* α-aluminum(III) oxide (space group R-3c), Ni interstitial (Ni_i), charge -1, spin 1/2, about C1 symmetry, nucleus: Al with 5 O at 1.83 to 2.07 Å and 1 Ni at 2.28 Å, 2.28 Å from the atom with the most spin: HSE (remark: this charge is never the stable one) e²qQ/h of ²⁷Al -11.4 MHz, asymmetry parameter η 0.66, net spin within the atom's Voronoi cell 0.120 electrons, s-orbital spin population in the atom's PAW sphere 0.047 electrons, site-projected net spin of p character (PAW sphere) 0.029 electrons, integrated d spin density inside the atomic PAW sphere 0.007 electrons